Relaxed structures from a DFT study of interstitial H near the interface of amorphous Al2O3 on monolayer MoS2

They can include metastable forms and reference structures, such as a clean host or a free molecule. Learned potentials proposed many of the starting structures, and made any amorphous part.

A periodic cell (Al60H9Mo16O94S32, charge -1), relaxed in r2SCAN+rVV10:
211
Lattice="12.6898 0 0 0 10.9897 0 0 0 19.6064" pbc="T T T"
S 0.065 1.598 1.538
S 3.249 1.575 1.518
S 6.398 1.576 1.486
S 9.583 1.57 1.473
S 1.645 4.343 1.528
S 4.809 4.328 1.494
S 7.978 4.327 1.461
S 11.178 4.322 1.454
S 0.082 7.087 1.462
S 3.234 7.08 1.51
S 6.388 7.078 1.488
S 9.564 7.087 1.453
S 4.816 9.814 1.512
S 7.985 9.819 1.479
S 11.171 9.82 1.49
S 1.675 9.799 1.561
Mo 7.992 0.662 3.033
Mo 11.167 0.662 3.048
Mo 6.406 3.411 3.04
Mo 9.576 3.42 3.01
Mo 7.986 6.158 3.02
Mo 11.167 6.17 2.982
Mo 9.578 8.912 3.032
Mo 1.658 0.673 3.071
Mo 4.83 0.66 3.065
Mo 0.051 3.433 3.07
Mo 3.239 3.416 3.068
Mo 1.638 6.182 3.068
Mo 4.818 6.155 3.054
Mo 0.047 8.88 3.065
Mo 3.255 8.884 3.094
Mo 6.414 8.903 3.055
S 0.057 1.594 4.62
S 3.251 1.581 4.617
S 6.423 1.584 4.606
S 9.575 1.597 4.578
S 1.64 4.347 4.629
S 4.832 4.324 4.619
S 8.002 4.33 4.581
S 11.136 4.368 4.567
S 0.052 7.061 4.632
S 6.417 7.066 4.608
S 9.588 7.073 4.566
S 1.635 9.803 4.614
S 4.844 9.82 4.635
S 8.004 9.825 4.602
S 11.152 9.823 4.606
S 3.223 7.055 4.652
H 1.322 7.176 6.322
H 2.015 10.645 6.612
H 8.502 6.925 6.756
H 9.165 1.836 7.01
H 3.307 2.363 7.321
O 11.529 3.537 7.321
O 2.342 2.675 7.385
O 2.416 10.956 7.44
O 11.704 6.578 7.649
O 8.624 6.922 7.718
O 10.663 9.178 7.674
O 12.457 0.676 7.845
O 4.833 2.083 7.792
O 9.575 1.654 7.862
O 0.882 9.021 7.947
O 6.757 4.598 8.008
O 3.973 4.834 8.121
Al 12.115 4.927 8.127
O 1.171 5.343 8.132
Al 0.926 7.194 8.072
Al 1.448 1.339 8.241
Al 11.362 2.066 8.169
Al 10.342 7.575 8.185
Al 12.096 9.918 8.257
Al 5.366 3.65 8.409
O 2.903 7.662 8.359
Al 2.326 4.103 8.49
Al 2.631 9.437 8.495
O 4.682 9.952 8.452
Al 7.239 6.113 8.612
O 5.743 7.176 8.602
Al 5.287 0.659 8.706
Al 4.08 6.464 8.779
O 6.958 1.12 9.139
O 0.584 2.765 9.251
Al 8.687 1.451 9.412
Al 5.637 8.769 9.382
O 2.473 1.134 9.679
O 10.935 1.97 9.926
O 11.657 4.847 9.859
O 0.345 7.342 9.913
O 10.211 7.261 9.895
O 12.11 9.945 10.039
O 9.471 0.068 10.184
O 5.388 3.44 10.209
O 2.754 3.78 10.173
O 7.715 6.216 10.32
O 7.002 9.385 10.263
O 2.288 9.7 10.275
O 4.981 0.597 10.521
O 3.84 6.187 10.54
Al 1.728 2.417 10.662
O 8.141 2.613 10.655
Al 11.903 3.289 10.672
Al 11.664 6.441 10.712
Al 11.307 0.327 10.827
Al 6.327 1.968 10.87
O 4.771 8.605 10.913
Al 0.69 8.847 10.854
Al 3.251 0.18 10.968
Al 4.115 4.483 11.125
Al 8.348 10.132 11.106
Al 9.057 7.173 11.314
O 0.223 0.994 11.402
Al 3.536 7.586 11.637
Al 6.952 5.64 11.793
Al 5.754 9.982 11.765
O 0.618 3.292 11.851
O 9.282 8.861 11.855
O 7.18 0.209 12.022
O 10.685 3.551 12.046
Al 8.965 3.164 12.08
O 10.362 6.258 12.091
O 1.871 7.94 12.12
O 2.721 1.702 12.159
O 5.433 5 12.319
O 0.002 5.741 12.251
O 12.168 8.453 12.312
O 4.043 10.393 12.448
O 10.738 10.869 12.52
O 5.985 2.319 12.64
O 2.991 4.422 12.66
O 7.824 4.35 12.698
O 7.858 6.829 12.744
Al 0.854 1.59 12.921
Al 10.667 9.147 13.026
Al 1.12 4.48 13.102
Al 11.07 4.977 13.085
Al 0.57 7.213 13.13
O 8.933 1.849 13.224
O 6.334 9.053 13.206
O 4.12 7.173 13.334
Al 7.197 1.284 13.635
Al 3.316 2.746 13.636
Al 10.43 1.092 13.727
Al 6.197 3.854 13.709
O 1.522 0.074 13.789
Al 3.26 10.866 13.889
Al 3.5 5.637 14.036
O 12.111 1.593 14.1
Al 8.229 5.765 14.109
O 1.588 2.898 14.155
O 1.67 5.921 14.163
Al 5.027 8.436 14.18
O 12.298 4.391 14.317
O 9.762 4.844 14.315
O 4.446 3.919 14.516
O 9.58 8.687 14.476
O 3.844 1.334 14.687
O 12.206 7.195 14.675
O 6.987 2.653 14.841
O 6.676 5.291 14.818
Al 7.604 9.177 14.767
O 7.056 10.942 14.821
O 11.817 9.798 14.931
O 3.786 9.543 14.954
Al 0.378 10.982 15.106
O 9.879 0.475 15.231
Al 0.018 2.872 15.396
O 6.14 8.277 15.517
Al 0.175 5.684 15.671
O 8.584 6.608 15.725
O 3.755 5.908 15.838
Al 10.25 7.168 15.76
Al 10.029 4.386 16.042
Al 12.654 8.418 16.007
Al 10.147 9.839 16.037
O 10.918 2.856 16.244
O 1.278 9.653 16.169
O 0.622 1.329 16.266
Al 4.522 4.368 16.286
Al 4.19 1.471 16.438
O 11.128 5.711 16.409
O 8.359 9.656 16.442
O 0.79 4.156 16.496
Al 2.997 9.564 16.529
Al 7.137 2.791 16.605
Al 7.215 5.549 16.599
O 1.078 7.039 16.64
Al 7.181 0.055 16.663
Al 9.964 1.433 16.701
O 8.456 4.169 16.789
O 11.009 8.385 16.782
O 5.847 1.352 16.903
O 3.459 3.042 16.861
O 6.023 4.127 17.066
Al 2.749 6.656 17.138
O 3.115 0.236 17.236
O 8.272 1.477 17.163
Al 5.69 8.113 17.209
O 3.756 8.178 17.343
O 10.672 0.029 17.496
Al 1.458 0.822 17.702
Al 2.068 3.857 17.652
O 6.446 6.685 17.688
O 6.062 9.823 17.714
H 11.454 10.864 18.065
O 2.745 5.32 18.225
H 5.548 10.258 18.404
O 1.587 2.398 18.588
O 0.403 10.804 18.605
H 0.675 10.162 19.266
H 1.002 2.424 19.365

A periodic cell (Al60H9Mo16O94S32, charge -1), relaxed in r2SCAN+rVV10:
211
Lattice="12.6898 0 0 0 10.9897 0 0 0 19.6064" pbc="T T T"
S 6.902 1.53 1.509
S 10.065 1.526 1.517
S 0.496 1.552 1.545
S 3.759 1.552 1.458
S 2.134 4.286 1.516
S 5.319 4.285 1.493
S 8.482 4.286 1.502
S 11.654 4.289 1.488
S 0.557 7.049 1.512
S 3.731 7.037 1.517
S 6.897 7.036 1.517
S 10.058 7.046 1.511
S 2.143 9.744 1.544
S 5.302 9.769 1.531
S 8.48 9.775 1.53
S 11.641 9.765 1.558
Mo 2.153 0.651 2.952
Mo 3.733 3.363 3.048
Mo 11.65 6.113 3.046
Mo 5.304 0.631 3.061
Mo 8.479 0.621 3.076
Mo 11.645 0.617 3.09
Mo 0.544 3.382 3.073
Mo 6.898 3.366 3.062
Mo 10.071 3.375 3.058
Mo 2.142 6.107 3.062
Mo 5.318 6.096 3.065
Mo 8.482 6.112 3.067
Mo 0.564 8.841 3.126
Mo 3.71 8.835 3.121
Mo 6.896 8.858 3.083
Mo 10.062 8.858 3.097
S 0.593 1.51 4.606
S 3.692 1.507 4.59
S 6.886 1.541 4.627
S 10.07 1.552 4.625
S 2.147 4.28 4.614
S 5.309 4.261 4.624
S 8.485 4.279 4.623
S 11.652 4.301 4.6
S 0.542 6.985 4.631
S 3.736 6.982 4.637
S 6.896 7.019 4.632
S 10.071 7.017 4.629
S 5.315 9.79 4.638
S 8.475 9.781 4.646
S 11.647 9.78 4.657
S 2.141 9.549 4.837
H 2.146 8.425 5.704
H 2.053 10.808 6.565
H 8.33 7.012 6.766
H 8.826 1.643 6.934
H 3.167 2.359 7.306
O 11.347 3.55 7.314
O 2.208 2.688 7.374
O 2.218 0.001 7.506
O 11.636 6.585 7.733
O 8.511 6.945 7.717
O 10.523 9.179 7.705
O 12.266 0.702 7.825
O 9.312 1.604 7.762
O 4.7 2.115 7.793
O 0.709 8.941 7.892
Al 11.069 2.036 8.029
O 6.655 4.628 8.014
O 3.882 4.884 8.054
O 1.064 5.388 8.058
Al 12.001 4.878 8.167
Al 10.22 7.571 8.201
Al 11.964 9.933 8.238
Al 1.247 1.401 8.256
Al 0.723 7.179 8.303
O 2.708 7.644 8.327
Al 5.261 3.679 8.391
Al 2.251 4.156 8.404
O 4.532 9.972 8.425
Al 2.463 9.443 8.476
Al 7.118 6.147 8.611
O 5.614 7.216 8.578
Al 5.159 0.684 8.686
Al 3.96 6.5 8.749
O 6.822 1.153 9.144
O 0.463 2.823 9.249
Al 8.568 1.489 9.408
Al 5.5 8.806 9.364
O 2.264 1.177 9.705
O 10.657 1.994 9.783
O 11.562 4.791 9.895
O 10.098 7.236 9.908
O 0.205 7.344 10.018
O 12.005 9.997 10.04
O 2.678 3.881 10.096
O 9.297 0.057 10.172
O 5.27 3.486 10.197
O 2.117 9.723 10.248
O 7.579 6.262 10.322
O 6.853 9.411 10.257
O 4.823 0.635 10.492
O 3.722 6.241 10.514
Al 1.671 2.569 10.629
O 8.002 2.636 10.657
Al 11.792 3.133 10.664
Al 11.513 6.372 10.746
Al 11.053 0.328 10.787
Al 3.099 0.223 10.941
Al 6.195 1.997 10.856
O 4.609 8.654 10.88
Al 0.537 8.884 10.912
Al 4.018 4.542 11.111
Al 8.188 10.135 11.125
Al 8.935 7.183 11.324
O 12.483 1.247 11.381
Al 3.402 7.625 11.631
Al 5.593 10.02 11.748
O 0.55 3.378 11.826
Al 6.832 5.674 11.796
O 9.157 8.87 11.852
O 7.021 0.239 12.009
O 2.557 1.751 12.117
Al 8.833 3.18 12.078
O 10.571 3.502 12.052
O 10.209 6.216 12.095
O 1.741 7.986 12.135
O 5.311 5.045 12.314
O 12.548 5.775 12.274
O 12.039 8.503 12.347
O 3.879 10.435 12.413
O 10.552 10.886 12.514
O 5.835 2.35 12.627
O 2.878 4.455 12.63
O 7.696 4.374 12.688
O 7.738 6.853 12.755
Al 0.674 1.679 12.867
Al 1.002 4.526 13.107
Al 10.94 4.945 13.088
Al 0.438 7.241 13.147
Al 10.533 9.184 13.06
O 8.777 1.865 13.219
O 6.186 9.084 13.176
O 3.998 7.203 13.308
Al 7.048 1.308 13.627
Al 3.181 2.774 13.616
O 1.344 0.115 13.685
Al 10.286 1.129 13.716
Al 6.063 3.88 13.706
Al 3.086 10.883 13.856
Al 3.392 5.664 14.014
O 11.969 1.626 14.097
O 1.456 2.933 14.139
Al 8.112 5.771 14.108
O 1.558 5.956 14.151
Al 4.899 8.462 14.166
O 12.176 4.413 14.325
O 9.631 4.823 14.316
O 4.311 3.947 14.501
O 9.43 8.709 14.48
O 3.692 1.347 14.648
O 12.075 7.213 14.683
O 6.845 2.674 14.832
O 6.551 5.312 14.809
Al 7.481 9.201 14.767
O 6.928 10.961 14.81
O 3.645 9.565 14.911
O 11.666 9.822 14.893
Al 0.232 0.026 15.046
O 9.755 0.51 15.231
Al 12.58 2.891 15.402
O 6.015 8.308 15.501
Al 0.037 5.705 15.687
O 8.466 6.614 15.722
O 3.65 5.956 15.802
Al 10.121 7.191 15.774
Al 12.529 8.446 15.995
Al 10.016 9.87 16.033
Al 9.896 4.404 16.052
O 1.157 9.673 16.073
O 0.501 1.333 16.24
O 10.796 2.881 16.259
Al 4.381 4.405 16.284
Al 4.064 1.488 16.399
O 10.994 5.732 16.415
O 8.233 9.685 16.44
O 0.663 4.176 16.498
Al 2.866 9.586 16.492
Al 7 2.81 16.599
Al 7.079 5.565 16.594
O 0.952 7.063 16.637
Al 7.051 0.079 16.657
Al 9.839 1.459 16.709
O 3.33 3.056 16.813
O 8.319 4.185 16.788
O 10.887 8.42 16.773
O 5.718 1.375 16.878
O 5.886 4.15 17.051
Al 2.635 6.684 17.106
O 2.996 0.251 17.185
O 8.143 1.499 17.158
Al 5.559 8.14 17.194
O 3.629 8.208 17.31
O 10.566 0.052 17.485
Al 1.958 3.866 17.635
Al 1.351 0.834 17.675
O 6.312 6.71 17.67
O 5.932 9.847 17.695
H 11.322 10.865 18.078
O 2.675 5.327 18.161
H 5.478 10.252 18.443
O 1.5 2.401 18.552
O 0.369 10.739 18.568
H 0.646 10.199 19.311
H 1.026 2.381 19.41

A periodic cell (Al60H9Mo16O94S32, charge -1), relaxed in r2SCAN+rVV10:
211
Lattice="12.6898 0 0 0 10.9897 0 0 0 19.6064" pbc="T T T"
S 3.583 1.744 1.479
S 6.738 1.744 1.492
S 9.892 1.746 1.491
S 1.967 4.497 1.518
S 5.156 4.493 1.495
S 8.322 4.496 1.498
S 11.499 4.504 1.508
S 0.394 7.209 1.491
S 3.568 7.217 1.508
S 6.74 7.231 1.519
S 9.913 7.234 1.518
S 2.042 9.992 1.455
S 5.166 9.972 1.497
S 8.312 9.976 1.499
S 11.416 10.004 1.459
S 0.356 1.748 1.555
Mo 0.373 9.104 2.895
Mo 1.994 0.825 3.029
Mo 5.154 0.822 3.047
Mo 3.575 3.559 3.047
Mo 3.576 9.058 3.044
Mo 8.313 0.82 3.051
Mo 11.467 0.812 3.053
Mo 0.386 3.576 3.079
Mo 6.736 3.572 3.057
Mo 9.904 3.571 3.052
Mo 1.96 6.311 3.095
Mo 5.151 6.306 3.069
Mo 8.328 6.312 3.068
Mo 11.525 6.317 3.094
Mo 6.742 9.069 3.068
Mo 9.902 9.077 3.061
S 1.925 9.933 4.527
S 0.39 1.716 4.605
S 3.567 1.72 4.596
S 6.732 1.738 4.612
S 9.897 1.735 4.609
S 1.995 4.464 4.621
S 5.149 4.471 4.62
S 8.324 4.478 4.622
S 11.484 4.482 4.61
S 3.573 7.237 4.624
S 6.739 7.231 4.626
S 9.909 7.245 4.623
S 11.539 9.941 4.577
S 5.143 9.985 4.613
S 8.325 9.988 4.626
S 0.403 7.042 4.836
H 0.42 5.906 5.667
H 2.024 10.649 6.548
H 8.375 6.955 6.775
H 9.042 1.796 7.006
H 3.211 2.325 7.295
O 11.391 3.514 7.343
O 2.244 2.635 7.359
O 2.291 10.901 7.45
O 11.667 6.576 7.725
O 8.54 6.884 7.728
O 10.555 9.144 7.686
O 12.353 0.639 7.835
O 4.73 2.044 7.786
O 9.456 1.6 7.853
O 0.764 8.891 7.884
O 6.667 4.557 8.02
Al 11.234 2.017 8.148
O 3.878 4.792 8.098
Al 12.018 4.882 8.144
O 1.089 5.341 8.084
Al 1.342 1.308 8.223
Al 10.244 7.547 8.207
Al 12.009 9.871 8.225
Al 0.786 7.143 8.323
O 2.747 7.572 8.327
Al 5.273 3.607 8.402
O 4.574 9.896 8.428
Al 2.23 4.061 8.463
Al 2.529 9.377 8.462
Al 7.145 6.073 8.617
O 5.642 7.137 8.58
Al 5.182 0.614 8.687
Al 3.985 6.417 8.761
O 6.851 1.07 9.126
O 0.502 2.759 9.228
Al 8.571 1.398 9.404
Al 5.557 8.733 9.36
O 2.359 1.099 9.665
O 10.849 1.93 9.912
O 11.588 4.823 9.878
O 10.121 7.217 9.918
O 0.259 7.306 10.027
O 12.034 9.902 10.018
O 2.659 3.757 10.146
O 9.376 0.028 10.184
O 5.289 3.403 10.205
O 6.919 9.341 10.248
O 2.181 9.65 10.238
O 7.609 6.187 10.328
O 4.873 0.558 10.498
O 3.734 6.156 10.521
O 8.039 2.564 10.646
Al 1.641 2.395 10.651
Al 11.809 3.245 10.671
Al 11.21 0.282 10.814
Al 11.551 6.396 10.773
Al 3.146 0.147 10.946
Al 6.22 1.923 10.871
O 4.677 8.57 10.875
Al 0.595 8.851 10.916
Al 4.019 4.445 11.113
Al 8.252 10.093 11.111
Al 8.952 7.138 11.336
O 0.12 0.954 11.394
Al 3.446 7.565 11.62
O 0.525 3.257 11.843
Al 6.849 5.6 11.804
Al 5.649 9.939 11.752
O 9.189 8.827 11.872
O 7.068 0.177 12.004
O 10.588 3.511 12.04
O 2.619 1.662 12.139
Al 8.862 3.121 12.072
O 10.257 6.215 12.12
O 1.79 7.94 12.14
O 5.324 4.966 12.326
O 12.596 5.706 12.272
O 12.081 8.42 12.339
O 3.929 10.339 12.41
O 10.649 10.829 12.515
O 5.875 2.283 12.641
O 2.907 4.359 12.63
O 7.726 4.308 12.687
O 7.76 6.79 12.753
Al 0.767 1.55 12.911
Al 1.044 4.435 13.107
Al 10.976 4.923 13.104
Al 0.51 7.169 13.149
Al 10.582 9.114 13.052
O 8.835 1.801 13.211
O 6.235 9.018 13.191
O 4.053 7.138 13.273
Al 7.097 1.247 13.631
Al 3.236 2.706 13.639
Al 10.337 1.057 13.721
Al 6.077 3.815 13.742
O 1.428 0.027 13.773
Al 3.167 10.801 13.863
Al 3.479 5.581 13.983
O 12.019 1.556 14.092
O 1.5 2.851 14.149
Al 8.142 5.713 14.108
O 1.623 5.867 14.145
Al 4.949 8.366 14.174
O 12.216 4.351 14.327
O 9.664 4.775 14.319
O 4.324 3.897 14.548
O 9.497 8.629 14.489
O 3.782 1.265 14.636
O 12.172 7.154 14.69
O 6.889 2.607 14.839
O 6.591 5.25 14.803
Al 7.524 9.139 14.766
O 6.983 10.899 14.814
O 3.698 9.478 14.926
O 11.722 9.755 14.928
Al 0.293 10.932 15.1
O 9.796 0.441 15.229
Al 12.608 2.822 15.396
O 6.071 8.243 15.509
Al 0.08 5.637 15.683
O 3.782 6.003 15.719
O 8.485 6.552 15.733
Al 10.128 7.14 15.8
Al 12.577 8.365 16.017
Al 10.075 9.81 16.043
Al 9.916 4.348 16.054
O 1.201 9.59 16.138
O 10.823 2.824 16.247
O 0.539 1.279 16.26
Al 4.127 1.406 16.383
Al 4.311 4.414 16.427
O 11.026 5.678 16.402
O 8.288 9.617 16.439
O 0.685 4.109 16.514
Al 2.921 9.523 16.507
Al 7.017 2.748 16.606
Al 7.086 5.492 16.589
Al 7.107 0.014 16.662
Al 9.873 1.399 16.703
O 1.017 6.963 16.668
O 3.339 2.922 16.782
O 8.338 4.123 16.792
O 10.933 8.348 16.791
O 5.768 1.298 16.892
O 5.887 4.085 17.041
Al 2.731 6.64 17.017
O 3.046 0.182 17.193
O 8.183 1.442 17.159
Al 5.615 8.077 17.202
O 3.684 8.155 17.336
O 10.601 10.987 17.489
Al 1.999 3.747 17.596
Al 1.406 0.776 17.687
O 6.338 6.635 17.682
O 5.997 9.779 17.709
O 2.97 5.151 17.906
H 11.376 10.834 18.067
H 5.522 10.195 18.439
O 1.554 2.34 18.582
O 0.354 10.744 18.575
H 0.607 10.179 19.308
H 1.002 2.339 19.397

A periodic cell (Al60H9Mo16O94S32, charge -1), relaxed in r2SCAN+rVV10:
211
Lattice="12.6898 0 0 0 10.9897 0 0 0 19.6064" pbc="T T T"
S 8.245 4.407 1.446
S 11.431 4.378 1.411
S 9.794 7.183 1.407
S 9.845 1.639 1.472
S 3.503 1.675 1.489
S 6.667 1.665 1.47
S 1.9 4.436 1.513
S 5.075 4.418 1.471
S 0.355 7.179 1.475
S 3.489 7.159 1.496
S 6.655 7.169 1.464
S 1.913 9.889 1.539
S 5.083 9.912 1.481
S 8.252 9.908 1.47
S 11.423 9.89 1.513
S 0.3 1.669 1.555
Mo 11.392 6.247 2.88
Mo 8.251 0.747 3.028
Mo 5.089 0.755 3.039
Mo 3.503 3.509 3.047
Mo 6.667 3.5 3.022
Mo 9.842 3.499 2.996
Mo 5.096 6.244 3.033
Mo 8.251 6.247 2.997
Mo 6.674 8.995 3.034
Mo 9.827 8.974 3.029
Mo 11.418 0.735 3.062
Mo 1.925 0.769 3.052
Mo 0.304 3.522 3.054
Mo 1.907 6.281 3.088
Mo 0.325 8.951 3.099
Mo 3.526 8.987 3.056
S 11.407 4.499 4.528
S 9.879 7.133 4.548
S 0.318 1.683 4.612
S 3.516 1.676 4.597
S 6.676 1.675 4.591
S 9.831 1.687 4.581
S 1.907 4.419 4.611
S 5.097 4.415 4.597
S 8.266 4.417 4.559
S 3.535 7.162 4.615
S 6.693 7.157 4.587
S 1.927 9.911 4.584
S 5.105 9.917 4.605
S 8.259 9.903 4.592
S 11.402 9.895 4.617
S 0.484 7.238 4.828
H 1.47 7.778 5.696
H 2.019 10.662 6.581
H 8.427 6.915 6.768
H 9.054 1.807 7.008
H 3.227 2.339 7.308
O 11.422 3.527 7.338
O 2.261 2.65 7.373
O 2.305 10.92 7.473
O 11.691 6.598 7.735
O 8.567 6.887 7.728
O 10.572 9.161 7.702
O 12.368 0.654 7.85
O 4.747 2.061 7.798
O 9.471 1.621 7.856
O 0.779 8.91 7.902
O 6.685 4.574 8.028
Al 11.248 2.036 8.149
O 3.899 4.812 8.107
Al 12.041 4.899 8.136
O 1.111 5.36 8.083
Al 1.356 1.33 8.244
Al 10.263 7.561 8.215
Al 12.022 9.889 8.247
Al 0.8 7.156 8.336
O 2.765 7.593 8.344
Al 5.291 3.625 8.412
O 4.589 9.916 8.443
Al 2.251 4.082 8.468
Al 2.547 9.397 8.486
Al 7.166 6.09 8.623
O 5.662 7.157 8.591
Al 5.2 0.633 8.701
Al 4.005 6.437 8.773
O 6.871 1.09 9.137
O 0.52 2.776 9.243
Al 8.592 1.42 9.413
Al 5.574 8.752 9.373
O 2.378 1.12 9.682
O 10.861 1.95 9.913
O 11.611 4.837 9.876
O 10.138 7.232 9.926
O 0.276 7.323 10.041
O 12.05 9.92 10.037
O 9.393 0.047 10.193
O 5.307 3.421 10.215
O 2.679 3.781 10.154
O 7.626 6.206 10.335
O 6.935 9.361 10.26
O 2.195 9.671 10.257
O 4.893 0.577 10.512
O 3.755 6.176 10.533
Al 1.664 2.422 10.664
O 8.058 2.584 10.657
Al 11.83 3.26 10.674
Al 11.222 0.304 10.826
Al 11.567 6.405 10.776
Al 6.24 1.943 10.883
O 4.693 8.59 10.889
Al 0.61 8.867 10.933
Al 3.165 0.169 10.962
Al 4.038 4.464 11.125
Al 8.27 10.111 11.121
Al 8.971 7.154 11.343
O 0.127 0.98 11.406
Al 3.464 7.582 11.633
Al 6.868 5.617 11.812
Al 5.667 9.959 11.764
O 0.545 3.279 11.853
O 9.207 8.844 11.879
O 7.088 0.196 12.016
O 10.608 3.528 12.046
Al 8.882 3.14 12.083
O 10.275 6.229 12.126
O 2.636 1.683 12.152
O 1.808 7.955 12.153
O 5.343 4.983 12.337
O 12.612 5.724 12.283
O 12.1 8.442 12.356
O 3.948 10.361 12.425
O 10.661 10.848 12.527
O 2.925 4.379 12.643
O 5.893 2.302 12.653
O 7.745 4.327 12.697
O 7.778 6.807 12.761
Al 0.781 1.571 12.922
Al 1.06 4.454 13.119
Al 10.994 4.939 13.112
Al 10.597 9.133 13.061
O 8.852 1.823 13.224
Al 0.524 7.187 13.162
O 6.253 9.037 13.202
O 4.07 7.155 13.288
Al 7.114 1.267 13.643
Al 10.352 1.075 13.734
Al 3.251 2.725 13.653
O 1.444 0.047 13.782
Al 6.093 3.834 13.753
Al 3.182 10.82 13.877
Al 3.492 5.599 14
O 12.035 1.574 14.105
Al 8.159 5.731 14.117
O 1.516 2.87 14.161
O 1.638 5.885 14.159
Al 4.967 8.386 14.184
O 12.232 4.368 14.339
O 9.681 4.793 14.329
O 9.511 8.649 14.499
O 4.339 3.915 14.562
O 3.794 1.285 14.652
O 12.185 7.171 14.703
O 6.608 5.268 14.812
Al 7.54 9.158 14.778
O 6.999 10.918 14.825
O 6.905 2.625 14.851
O 3.715 9.497 14.938
O 11.737 9.774 14.942
Al 0.309 10.951 15.109
O 9.811 0.459 15.243
Al 12.624 2.84 15.409
O 6.087 8.261 15.52
Al 0.095 5.654 15.695
O 3.793 6.018 15.737
O 8.502 6.569 15.741
Al 10.146 7.157 15.811
Al 12.592 8.384 16.029
Al 9.932 4.366 16.064
O 1.218 9.608 16.147
Al 10.09 9.827 16.055
O 0.553 1.295 16.272
O 10.839 2.841 16.259
Al 4.14 1.424 16.399
Al 4.324 4.429 16.442
O 11.041 5.694 16.415
O 0.7 4.127 16.527
Al 2.937 9.54 16.519
O 8.303 9.635 16.451
Al 7.032 2.766 16.618
Al 7.102 5.509 16.598
Al 7.122 0.032 16.674
Al 9.888 1.417 16.718
O 1.03 6.982 16.682
O 3.351 2.938 16.804
O 8.354 4.141 16.802
O 10.947 8.366 16.803
O 5.782 1.315 16.905
Al 2.743 6.657 17.036
O 5.902 4.103 17.053
O 3.059 0.198 17.209
O 8.197 1.46 17.172
Al 5.631 8.095 17.212
O 3.699 8.172 17.349
O 10.615 0.014 17.503
Al 2.008 3.764 17.616
Al 1.416 0.788 17.699
O 6.354 6.653 17.691
O 6.012 9.797 17.72
O 2.978 5.169 17.927
H 11.388 10.847 18.082
H 5.529 10.214 18.444
O 1.55 2.353 18.597
O 0.373 10.75 18.59
H 0.635 10.162 19.301
H 0.993 2.352 19.404
